When Al₃Nb (space group I4/mmm, #139) (D0₂₂, ideal shear in the (001)[010] system, relaxed (other stresses zero)) is calculated with r²SCAN, the bond distance r_Nb–Al (bond with the largest elongation, shear strain 17.5%) is 3.229 Å and the bond distance r_Nb–Al (bond with the largest elongation, shear strain 21%) is 3.316 Å.